Q: What does rev-vdW-DF2 give for the band of the skeletal bend at N bonded to two C and two Ga (mixed with the skeletal bend at Ga bonded to four N; the lower in wavenumber of 2 such; one mode per cell) at the reacting site after the step Hf(NMe2)4 → Hf(NMe2)3* + NMe2* on clean GaN(101̄0) (1.0 nm² surface cell) (remark: the product may have lower forms)?
A: The harmonic frequency ω is 402 1/cm.